r2SCAN+rVV10 gives a free-standing (001) film of 3 cation layers cut from monoclinic (P21/c) Hf0.5Zr0.5O2 (Hf and Zr in alternate planes, bare) (remark: not checked against measurements; it may have no barrier to the lower form; only metastable) an effective coordination number (ECoN) of cation layer 1 from the higher-vacuum-level surface of 4.9, an effective coordination number (ECoN) of cation layer 2 from the higher-vacuum-level surface of 6.3 and an effective coordination number (ECoN) of cation layer 3 from the higher-vacuum-level surface of 5.0. r2SCAN+rVV10 predicts that a free-standing ($\bar{1}$01) slab of monoclinic (P21/c) ZrO$_{2}$ with 3 cation layers (clean surface) (remark: not checked against measurements; the film left that phase as it relaxed, and what it became depends on the search) has a layer-resolved ECoN averaged over both slab faces, cation layer 1 from the surface of 5.1 and a layer-resolved ECoN averaged over both slab faces, cation layer 2 from the surface of 6.7.